Calculated properties

formula, space group, system, functional, remark, Debye temperature from elastic constants [K], lab value
Al4NAs3, Pmm2, -, PET-OMat-S (machine-learned potential), -, 428.9, -
WTaFe2, Fm-3m, -, PBEsol, -, 286.7, -
ordered In0.5Ga0.5As0.75Sb0.25, Cm, -, SevenNet-l3i5 (machine-learned potential), -, 222.3, -
CdSnSeTe, P4/mmm, -, LDA, -, 224.5, -
ordered In0.6Al0.4P, Imm2, -, MACE-MPA-0 (machine-learned potential), -, 356.8, -
ordered AlP0.25As0.75, Cm, -, PET-MAD-S 1.6 (machine-learned potential), -, 412.2, -
AgSbS2, R3m, -, PBE, -, 195.3, -
ZnTi2, I4/mmm, using the Hf2Zn cell parameters, PBE, -, 337.9, -
Sn2Na2O3, R-3m, -, PBE, -, 287.1, -
PbGe5C6, P3m1, -, GFN1-xTB (tight binding), -, 525.2, -
ordered Hf0.5Ti0.5N, P4/mmm, -, PBE, -, 624.1, -
Sr2KAsI2, P-6m2, -, PBEsol, -, 179.8, -
AlGa4InN6, Cm, -, GFN1-xTB (tight binding), -, 413.8, -
CoCu, R-3m, -, EAM (force field), -, 387.3, -
GaN, -, -, PBE, -, 610.0, Debye temperature = 600 K (wurtzite)
fcc Fe, -, -, MEAM (force field), not the ground state, 345.0, "Fe (α, Im-3m): Debye temperature = 467 K (bulk)"